With rev-vdW-DF2, we obtain for the elementary step SiH$_{3}$Cl* → SiH$_{3}$* + Cl* on the Si termination of C54-TiSi$_{2}$(111) at 8.8 nm⁻² Si precoverage (lateral cell area: 1.36 nm²) (remark: not checked against measurements) a reaction energy (each species adsorbed separately) of -0.47 eV.
Calculations on SiHOC(CF$_{3}$)(CHC(CF$_{3}$)(O))* → hfac* + SiH* on Ru(0001) (hfac: hexafluoroacetylacetonate) with optB88-vdW//rev-vdW-DF2 (remark: not checked against measurements) yield a reaction energy (each species adsorbed separately) of -0.07 eV.
Calculations on the reaction HCl* + O* → OH* + Cl* on Ni/Si-terminated NiSi(010) (axes b < a < c) with rev-vdW-DF2 (remark: not checked against measurements) yield a reaction energy (each species adsorbed separately) of -1.07 eV.
Calculations on the reaction O-[C3H9Si]* + Si2Cl6 → O-Si(SiCl3)Cl2* + [C3H9Si]Cl at a full inhibitor layer of (dimethylamino)trimethylsilane (bound by SiMe3(NMe2) + H* → SiC3H9* + C2H7N; 2.8 per nm²), less one molecule per cell, on amorphous SiO$_{2}$ with 4.1 OH per 100 Å² of surface (slab cell with a surface area of 1.45 nm²) with rev-vdW-DF2//r2SCAN+rVV10 (remark: not checked against measurements; one patch of a glass that a learned potential made; the slab has a lower form) yield a reaction energy (from the separated reactants to the adsorbed products) of 0.43 eV and a reaction energy (from the separated reactants to the separated products) of 0.25 eV.
Calculations on the etch step *IrF2 + *F → IrF3(g) (the Ir is an adatom, and takes F from the terrace) on (111) surface of iridium carrying 1.0 F per nm² on the terrace (A = 1.02 nm² per surface cell) with rev-vdW-DF2//r2SCAN+rVV10 (remark: not checked against measurements) yield a reaction energy (to the adsorbed products, before desorption) of -0.31 eV.
With r2SCAN+rVV10, we obtain for the etch step (*Ge)(*Si)SiCl2 + HCl(g) → (*Si)SiCl3 + *GeH (HCl breaking the Si-Ge back bond; once the site has reacted with 1 Cl2) on Si$_{0.5}$Ge$_{0.5}$(100)-(2×1), with one Cl on each dimer atom (A = 1.22 nm² per surface cell) (remark: not checked against measurements; includes the strain of a crowded layer; one random arrangement of the alloy; other bonds change too) a reaction energy (from the separated reactants to the product) of 0.36 eV.
Calculations on the elementary step SiFI3* + * → SiI3* + F* on NiSi2(111) with Si termination with rev-vdW-DF2 (remark: not checked against measurements) yield a reaction energy (each species adsorbed separately) of -1.08 eV.
With RPBE//rev-vdW-DF2, we obtain for the elementary step *MoCl$_{5}$ + *AlH$_{2}$ → *MoCl$_{4}$ + *AlH$_{2}$Cl on the Mo(110) surface (remark: this method puts whole depositions too far uphill) a reaction energy (each species adsorbed separately) of -1.42 eV.